Simulation summary

According to r2SCAN, an O atom (bonded to 2 Ga and 2 Zn; 2.83 Å from the defect) at an O vacancy holding two H (charge 0; as two H on metals; the missing O was bonded to 1 In, 1 Ga and 1 Zn; nearest metals Ga at 2.0 Å, Zn at 2.2 Å, In at 2.2 Å, Ga at 3.0 Å and Zn at 3.7 Å) in reduced-density amorphous InGaZnO₄ (ρ = 4.75 g cm⁻³) (remark: not checked against measurements; a learned potential made the glass; with the core hole its sign may differ) has an initial-state O 1s core-level binding energy shift relative to the O average in the defect-free film of 0.15 eV and an initial-state chemical shift of the O 1s XPS binding energy from the same atom's defect-free value of 0.08 eV.